According to DFT (r2SCAN), Ca4Ti3GeO12 [P21/c] has a static dielectric constant ε0 of 76.
At the DFT (r2SCAN) level, AgNaAs2S4 [P1] shows a total magnetic moment per atom of 0.0 μB/atom.
At the an independent-particle absorption spectrum (r²SCAN+rVV10, shifted to HSE06's gap) level, defect chalcopyrite HgAl2Se4 [I-4] shows a birefringence (λ = 589 nm) of 0.085, a 589 nm refractive index of 2.74 and a computed blueshift of the optical absorption onset from the electronic band gap of 0.04 eV.
At the DFT (r2SCAN) level, CuAg2BaTe3 [P2_1/m] shows a cell volume per atom of 28 Å3/atom.
According to DFT (r2SCAN), RbBaCO3F [Imm2] has a cell volume per atom of 19 Å3/atom.
At the r²SCAN+rVV10 level, ZrIn2Br6 [R-3] shows a cell volume per atom of 32 Å3/atom.
At the DFT (r2SCAN) level, Ni2MnAl [Fm-3m] shows a cell volume per atom of 12 Å3/atom.
According to r²SCAN+rVV10, CuScO3 [P63/mmc] has a ΔEf of -2.1 eV atom⁻¹.
At the derived from perturbation theory for the dielectric response (r²SCAN) level, MoO3·H2O [P-1] shows a greatest of the three principal refractive indices of 2.01 and a largest principal Born effective charge of Mo of 7.11 e.
According to DFT-PBEsol, Be2ThB2O7 [Pmn21] has a static dielectric constant ε0 of 23.
According to DFT (r2SCAN), Pt4PaLu [I4mm] has a mass per unit volume of 17.19 g/cc, a formation energy ΔEcp relative to the most competing phases of -12 meV atom⁻¹, an atomisation energy per atom of 6.79 eV atom⁻¹ and a total DOS at the Fermi energy of 0.39 per eV per atom.
According to r²SCAN, from the optical spectrum, Al2Zn2Ba [P4/nmm] has a plasma frequency of the Drude term of 5.23 eV.
According to PBEsol, harmonic, Zn2Nd [Imma] has a maximum phonon frequency (PBEsol) of 191 cm^-1, a GGA-PBEsol frequency of the leading phonon instability (negative, 0 if absent) of 0 cm^-1, a softest optical mode frequency at q = 0 in GGA-PBEsol (negative if unstable) of 66 cm^-1, a mean vibration frequency ⟨ω⟩ of zinc atoms with the PBEsol functional of 131 cm^-1, a Zn RMS thermal displacement per Cartesian direction at 298 K from PBEsol of 0.103 Å and a Zn RMS thermal displacement per Cartesian direction at 0 K from PBEsol of 0.0474 Å.
According to DFT (r2SCAN), gamma-Nb4N3 [I4/mmm] has an unscreened plasma frequency ωp from the r²SCAN functional of 5.51 eV, a r2SCAN resistivity of a square wire of width 8 nm at 300 K of 45.8 uOhm cm, a phonon-limited resistivity at 77 K from the Ziman formula (r2SCAN) of 5.26 uOhm cm, a temperature coefficient of resistivity (TCR) due to electron-phonon scattering at 300 K, calculated with r2SCAN of 0.38 % per K, a r2SCAN Drude scattering time τ at 300 K of 4.5 fs and a resistivity anisotropy ρ_max/ρ_min of 1.30.
According to DFT (r2SCAN), GeBrF [Pnma] has a total magnetic moment per atom of 0.0 μB/atom.
According to DFT (r2SCAN), RhZr4P [P4/mcc] has a computed band-gap energy of 0.0 eV.